First-principles data

ordered Hf0.25Ti0.75C in Cmmm, orthorhombic
functional: r2SCAN
shear modulus: 191 GPa
Young's modulus: 458 GPa

CaGe2Ni2 in I4/mmm, tetragonal
functional: r2SCAN
resistivity at 300 K of a square wire 8 nm wide in r2SCAN, with any correction for spin-orbit coupling: 26.6 μΩ cm
Drude lifetime of the electrons at 300 K in r2SCAN, with any correction for spin-orbit coupling: 9.4 fs
phonon-limited resistivity at 77 K by Ziman's formula in r2SCAN, with any correction for spin-orbit coupling: 3.26 μΩ cm
plasma energy in r2SCAN, with any correction for spin-orbit coupling: 5.34 eV
rise of the phonon-limited resistivity with temperature at 300 K in r2SCAN, with any correction for spin-orbit coupling: 0.356 % per K
ratio of the highest to the lowest resistivity by direction in r2SCAN, with any correction for spin-orbit coupling: 1.15